| formula | space group | theory | result |
|---|---|---|---|
| hexagonal Cs$_6$K$_3$AlSb$_4$ | No. 194 | r2SCAN+rVV10 | electron DOS effective mass 0.48 mₑ; effective conduction band density of states (300 K) 8.2e+18 cm^-3; energy of the next conduction band above the lowest one 0.01 eV; hole effective mass 1.6 mₑ; m$_{dh}$* 1.3 mₑ; effective valence band density of states (300 K) 3.9e+19 cm^-3 |
| CeGa3(BO3)4 | R32 | r2SCAN+U | electron DOS effective mass 16 mₑ; effective conduction band density of states (300 K) 1.5e+21 cm^-3; energy offset of the next same-spin conduction band 0.00 eV; separation between the spin-up and spin-down conduction band minima 0.80 eV; m$_{dh}$* 16 mₑ; effective valence band density of states (300 K) 1.7e+21 cm^-3 |
| C8H18N3S3V | P21 | r2SCAN+rVV10 | electron DOS effective mass 10 mₑ; effective conduction band density of states (300 K) 8.4e+20 cm^-3; energy of the next conduction band above the lowest one 0.00 eV; hole effective mass 4.8 mₑ; m$_{dh}$* 5.6 mₑ; effective valence band density of states (300 K) 3.3e+20 cm^-3 |
| Sr8Ga16S31 | P1 | r²SCAN | electron DOS effective mass 4.0 mₑ; effective conduction band density of states (300 K) 2e+20 cm^-3; energy of the next conduction band above the lowest one 0.32 eV; hole effective mass 8.1 mₑ; m$_{dh}$* 7.2 mₑ; effective valence band density of states (300 K) 4.9e+20 cm^-3 |
| monoclinic Na$_2$CuV$_2$O$_4$F$_6$·2H$_2$O | No. 14 | r²SCAN | electron DOS effective mass 15 mₑ; effective conduction band density of states (300 K) 1.5e+21 cm^-3; energy offset of the next same-spin conduction band 0.00 eV; separation between the spin-up and spin-down conduction band minima 0.90 eV; hole effective mass 16 mₑ; m$_{dh}$* 9.9 mₑ |
| CaLa2IrO6 | P21/c | r²SCAN | electron DOS effective mass 6.6 mₑ; effective conduction band density of states (300 K) 4.2e+20 cm^-3; energy offset of the next same-spin conduction band 0.00 eV; separation between the spin-up and spin-down conduction band minima 2.46 eV; hole effective mass 4.8 mₑ; m$_{dh}$* 7.2 mₑ |
| BaO2 | C2/c | r²SCAN | electron DOS effective mass 1.4 mₑ; effective conduction band density of states (300 K) 4.1e+19 cm^-3; energy of the next conduction band above the lowest one 0.66 eV; hole effective mass 2.6 mₑ; m$_{dh}$* 10 mₑ; effective valence band density of states (300 K) 8e+20 cm^-3 |
| triclinic C$_{22}$H$_{15}$NOS | No. 2 | r2SCAN+rVV10 | electron DOS effective mass 5.5 mₑ; effective conduction band density of states (300 K) 3.2e+20 cm^-3; energy of the next conduction band above the lowest one 0.02 eV; hole effective mass 16 mₑ; m$_{dh}$* 11 mₑ; effective valence band density of states (300 K) 9e+20 cm^-3 |
| monoclinic BaCrSeO$_6$ | No. 5 | r²SCAN | electron DOS effective mass 15 mₑ; effective conduction band density of states (300 K) 1.5e+21 cm^-3; energy offset of the next same-spin conduction band 0.95 eV; hole effective mass 8.5 mₑ; m$_{dh}$* 9.4 mₑ; effective valence band density of states (300 K) 7.2e+20 cm^-3 |
| orthorhombic FrHTe | No. 38 | r2SCAN+rVV10 | electron DOS effective mass 2.7 mₑ; effective conduction band density of states (300 K) 1.1e+20 cm^-3; energy of the next conduction band above the lowest one 2.15 eV; hole effective mass 1.2 mₑ; m$_{dh}$* 2.0 mₑ; effective valence band density of states (300 K) 7e+19 cm^-3 |
| cubic Cu$_6$IrO$_8$Br | No. 225 | r²SCAN | electron DOS effective mass 7.2 mₑ; effective conduction band density of states (300 K) 4.9e+20 cm^-3; energy offset of the next same-spin conduction band 0.00 eV; hole effective mass 1.3 mₑ; m$_{dh}$* 1.6 mₑ; effective valence band density of states (300 K) 4.9e+19 cm^-3 |
| Pr2SnS5 | Pbam | r²SCAN | electron DOS effective mass 0.19 mₑ; effective conduction band density of states (300 K) 2.1e+18 cm^-3; energy of the next conduction band above the lowest one 0.89 eV; hole effective mass 0.80 mₑ; m$_{dh}$* 1.3 mₑ; effective valence band density of states (300 K) 3.9e+19 cm^-3 |
| triclinic Ag$_2$Bi$_2$S$_3$Cl$_2$ | No. 2 | r²SCAN | electron DOS effective mass 1.7 mₑ; effective conduction band density of states (300 K) 5.7e+19 cm^-3; energy of the next conduction band above the lowest one 0.00 eV; hole effective mass 2.2 mₑ; m$_{dh}$* 4.9 mₑ; effective valence band density of states (300 K) 2.7e+20 cm^-3 |
| Sr2AcReO6 | P-1 | r²SCAN | electron DOS effective mass 1.7 mₑ; effective conduction band density of states (300 K) 5.7e+19 cm^-3; energy offset of the next same-spin conduction band 0.60 eV; hole effective mass 4.9 mₑ; m$_{dh}$* 5.6 mₑ; effective valence band density of states (300 K) 3.3e+20 cm^-3 |
| CsBSe3 | P21/c | r2SCAN+rVV10 | electron DOS effective mass 4.0 mₑ; effective conduction band density of states (300 K) 2e+20 cm^-3; energy of the next conduction band above the lowest one 0.00 eV; hole effective mass 1.4 mₑ; m$_{dh}$* 2.0 mₑ; effective valence band density of states (300 K) 7e+19 cm^-3 |
| Li5MnO4 | P-1 | r2SCAN+U | electron DOS effective mass 4.2 mₑ; effective conduction band density of states (300 K) 2.1e+20 cm^-3; energy offset of the next same-spin conduction band 1.30 eV; hole effective mass 4.3 mₑ; m$_{dh}$* 8.4 mₑ; effective valence band density of states (300 K) 6.1e+20 cm^-3 |